Simulation summary

At the HSE06, with r2SCAN's spin-orbit correction and a shift set by hand level, Hg1 Te3 Zn2 (space group Imm2) (wavelength: 670, thickness: 2500, diameter: 30, bias: 5, gap: HSE06, bands: semilocal, shift: 0.54) (remark: with an input set by hand) shows a theoretical absorber energy bandgap (E_g) in the photodiode of 1.58 eV.